Computed values

mBEEF predicts that Hf2W2N3 (Imm2) has a N(E) within ~0.2 eV of E_F of 0.498 states/eV per atom.
GGA-PBEsol gives Ni4CuIn5 (No. 156) a N(E) within ~0.2 eV of E_F of 0.574 states/eV per atom.
r²SCAN+SOC gives CoSe2 (C2/m) a N(E) within ~0.2 eV of E_F of 0.304 states/eV per atom.
HSE gives V2MoGe2 (No. 127) (+2% biaxial strain in the (110) plane) a N(E) within ~0.2 eV of E_F of 0.540 states/eV per atom, an E(ε) − E(0) of 11.99 meV/atom and an average in-plane stress (tensile positive) of 6.570 GPa.
HSE predicts that FeNiCu2 (No. 119) has a N(E) within ~0.2 eV of E_F of 0.162 states/eV per atom, a spin polarization near E_F of 35.94 % and a maximum spin magnetic moment on a single atom of 3.484 Bohr magnetons.
TPSS gives ScTiGeN (No. 164) a N(E) within ~0.2 eV of E_F of 0.526 states/eV per atom.
GGA-PBEsol predicts that Ca2Fe2Pb2C (C2/m) (-1.5% biaxial strain in the (001) plane) has a N(E) within ~0.2 eV of E_F of 0.555 states/eV per atom, an E(ε) − E(0) of 2.723 meV/atom and an average in-plane stress (tensile positive) of -1.397 GPa.
r²SCAN predicts that Ru3Mo4 (No. 139) has a N(E) within ~0.2 eV of E_F of 1.167 states/eV per atom.